Computed values

| Crystal | Symmetry | Functional | Bulk modulus B0 [GPa] |
|---|---|---|---|
| Cs2MgI4 | I4/mmm, tetragonal | MACE-MPA-0 (machine-learned potential) | 14 |